Computed values

With r²SCAN+rVV10, we obtain for an O atom (in C4H12NO3Si; bonded to 2 O) of the adsorbed product of the step O-SiMe2(NMe2)* + O3 → O-SiMe2(NMeCH2-OOOH)* (earlier: SiMe2(NMe2)2 binds at O-H and loses NMe2 as HNMe2) on α-cristobalite SiO2(101) surface with 4.9 single silanol groups per nm² (coverage = 0.61/nm2) (remark: the product may have lower forms) a minimum O–O bond length of 1.41 Å, a largest bond length d(O–O) of 1.47 Å and a Δz above the uppermost heavy atom of the adsorbate-free surface of 2.2 Å.